{"formula": "wurtzite cadmium(II) telluride", "xc": "GGA-PBE", "polycrystalline shear modulus in the Voigt-Reuss-Hill approximation [GPa]": 11.64, "E_Hill [GPa]": 31.73, "C11 [GPa]": 55.13, "C12 [GPa]": 33.19, "C13 [GPa]": 26.24, "measured": "CdTe (F-43m): shear modulus = 14.2 GPa; CdTe (zincblende, F-43m): Young's modulus = 37 GPa"}
{"formula": "In2Ga3Sb5", "sg": "R3m, rhombohedral", "xc": "MACE-MPA-0 (machine-learned potential)", "polycrystalline shear modulus in the Voigt-Reuss-Hill approximation [GPa]": 21.44, "E_Hill [GPa]": 55.55, "C11 [GPa]": 79.14, "C12 [GPa]": 29.63, "C13 [GPa]": 25.55, "C33 [GPa]": 87.52}
{"formula": "LuBi2", "sg": "Cmce", "xc": "MACE-MPA-0 (machine-learned potential)", "polycrystalline shear modulus in the Voigt-Reuss-Hill approximation [GPa]": 18.78, "E_Hill [GPa]": 50.43, "Poisson's ratio (Voigt–Reuss–Hill average)": 0.342, "polycrystalline longitudinal sound velocity [km s⁻¹]": 2.663, "aggregate shear-wave velocity V_S [km s⁻¹]": 1.304, "Debye temperature (elastic) [K]": 140.8}
{"formula": "H2CdSnO4", "sg": "Pm, monoclinic", "xc": "MACE-MPA-0 (machine-learned potential)", "polycrystalline shear modulus in the Voigt-Reuss-Hill approximation [GPa]": 51.03, "E_Hill [GPa]": 130.1}
{"formula": "CuPt-type InGaP2", "xc": "GGA-PBEsol", "polycrystalline shear modulus in the Voigt-Reuss-Hill approximation [GPa]": 39.92, "E_Hill [GPa]": 101.4, "C11 [GPa]": 131.1, "C12 [GPa]": 45.21, "C13 [GPa]": 39.83}
{"formula": "Ag2CuSn", "sg": "P3m1, trigonal", "xc": "PET-MAD-S 1.6 (machine-learned potential)", "polycrystalline shear modulus in the Voigt-Reuss-Hill approximation [GPa]": 17.08, "E_Hill [GPa]": 47.93, "C11 [GPa]": 100.9, "C12 [GPa]": 73.19, "C13 [GPa]": 67.48, "C33 [GPa]": 128.1}
{"formula": "Sc3Al2InN6", "sg": "P31m, trigonal", "xc": "PET-OMat-S (machine-learned potential)", "polycrystalline shear modulus in the Voigt-Reuss-Hill approximation [GPa]": 61.31, "E_Hill [GPa]": 161.3, "C11 [GPa]": 246.0, "C12 [GPa]": 114.8, "C13 [GPa]": 111.6, "C33 [GPa]": 168.5}
{"formula": "WGe2SiO8", "sg": "C2/m, monoclinic", "xc": "DFT-LDA", "polycrystalline shear modulus in the Voigt-Reuss-Hill approximation [GPa]": 153.8, "E_Hill [GPa]": 383.7}
{"formula": "Mg2TiSiO6", "sg": "R-3", "case": "R-3 order with 100% unlike pairs", "xc": "SevenNet-0 (machine-learned potential)", "polycrystalline shear modulus in the Voigt-Reuss-Hill approximation [GPa]": 75.42, "E_Hill [GPa]": 197.0, "ω_max(Γ) of the simulation cell [cm-1]": 807.3, "E − E(R3 ordering) [meV atom⁻¹]": 6.640, "Poisson's ratio (Voigt–Reuss–Hill average)": 0.306, "polycrystalline longitudinal sound velocity [km s⁻¹]": 8.506}
{"formula": "PtAg2Au3", "sg": "P4mm, tetragonal", "xc": "PET-OMat-S (machine-learned potential)", "polycrystalline shear modulus in the Voigt-Reuss-Hill approximation [GPa]": 22.69, "E_Hill [GPa]": 64.34, "C11 [GPa]": 171.0, "C12 [GPa]": 96.72, "C13 [GPa]": 121.4, "C33 [GPa]": 147.3}
{"formula": "Cr3ZnN", "sg": "Pm-3m, cubic", "xc": "PET-OMat-S (machine-learned potential)", "polycrystalline shear modulus in the Voigt-Reuss-Hill approximation [GPa]": 81.00, "E_Hill [GPa]": 206.5, "ω_max(Γ) of the simulation cell [cm-1]": 655.3, "Poisson's ratio (Voigt–Reuss–Hill average)": 0.275, "polycrystalline longitudinal sound velocity [km s⁻¹]": 6.143, "aggregate shear-wave velocity V_S [km s⁻¹]": 3.424}
{"formula": "Hf4S7Se", "sg": "R3m", "xc": "PET-OMAD-S (machine-learned potential)", "polycrystalline shear modulus in the Voigt-Reuss-Hill approximation [GPa]": 28.76, "E_Hill [GPa]": 71.00, "C11 [GPa]": 85.52, "C12 [GPa]": 25.20, "C13 [GPa]": 21.47, "C33 [GPa]": 93.70}
{"formula": "NbIr6Ge6", "sg": "P6/mmm", "xc": "MACE-MPA-0 (machine-learned potential)", "polycrystalline shear modulus in the Voigt-Reuss-Hill approximation [GPa]": 53.95, "E_Hill [GPa]": 150.3, "C11 [GPa]": 342.8, "C12 [GPa]": 186.8, "C13 [GPa]": 160.1, "C33 [GPa]": 419.6}
{"formula": "Mn6RuPtN2", "sg": "P4/mmm, tetragonal", "xc": "MACE-MPA-0 (machine-learned potential)", "polycrystalline shear modulus in the Voigt-Reuss-Hill approximation [GPa]": 104.1, "E_Hill [GPa]": 252.4, "C11 [GPa]": 260.5, "C12 [GPa]": 79.60, "C13 [GPa]": 90.08, "C33 [GPa]": 273.4}
{"formula": "wurtzite indium monoarsenide", "sg": "P63mc, hexagonal", "xc": "SevenNet-0 (machine-learned potential)", "polycrystalline shear modulus in the Voigt-Reuss-Hill approximation [GPa]": 16.25, "E_Hill [GPa]": 42.90, "C11 [GPa]": 62.61, "C12 [GPa]": 30.43, "C13 [GPa]": 26.93, "C33 [GPa]": 64.33, "measured": "InAs (F-43m): shear modulus = 28 GPa, Young's modulus = 74 GPa"}
{"formula": "diamond cubic elemental silicon", "sg": "Fd-3m, cubic", "case": "at p = 1.5 GPa", "xc": "Tersoff (force field)", "polycrystalline shear modulus in the Voigt-Reuss-Hill approximation [GPa]": 51.69, "E_Hill [GPa]": 133.1, "C11 [GPa]": 148.5, "C12 [GPa]": 81.98, "C44 [GPa]": 69.47, "Poisson's ratio (Voigt–Reuss–Hill average)": 0.287, "measured": "Si (Fd-3m) at ambient pressure: shear modulus = 65 GPa (single crystal, approximate), Young's modulus = 165 GPa (bulk), C11 = 167.4 GPa (single crystal, 298 K), Poisson's ratio = 0.22 (298 K); Si (diamond, Fd-3m) at ambient pressure: C12 = 63.9 GPa (300 K), C44 = 79.51 GPa (single crystal)"}